Calculated properties

scalar-relativistic LDA predicts that an isolated pair of neutral Os and Hg atoms (lowest electronic state found, relative to the separate atoms) (remark: not checked against measurements) has a V(r = 0.45 Å) of 7953.2 eV, a V(r = 0.5 Å) of 5523.4 eV, a V(r = 0.6 Å) of 2842.6 eV, a V(r = 0.7 Å) of 1578.7 eV, a V(r = 0.8 Å) of 914.8 eV and a V(r = 0.9 Å) of 547.0 eV.
scalar-relativistic LDA gives an isolated pair of neutral Lu and Ta atoms (lowest electronic state found, relative to the separate atoms) (remark: not checked against measurements) a V(r = 0.9 Å) of 425.1 eV and a V(r = 1 Å) of 249.9 eV.
scalar-relativistic CCSD(T) gives an isolated neutral Os–Ir atom pair (lowest electronic state found, relative to the separated-atom limit) (remark: not checked against measurements; lacks spin-orbit coupling, which matters here) a V(r = 1.1 Å) of 182.5 eV, a V(r = 1.2 Å) of 109.9 eV, a V(r = 1.3 Å) of 65.03 eV, a V(r = 1.4 Å) of 37.42 eV, a V(r = 1.5 Å) of 20.48 eV and a V(r = 1.6 Å) of 10.18 eV.
scalar-relativistic PBE0 predicts that an isolated pair of neutral Ta and Pb atoms (lowest electronic state found, relative to the separate atoms) (remark: not checked against measurements; lacks spin-orbit coupling, which matters here) has a V(r = 1.2 Å) of 143.9 eV, a V(r = 1.3 Å) of 95.01 eV, a V(r = 1.4 Å) of 62.96 eV, a V(r = 1.5 Å) of 41.69 eV, a V(r = 1.6 Å) of 27.47 eV and a V(r = 1.8 Å) of 11.15 eV.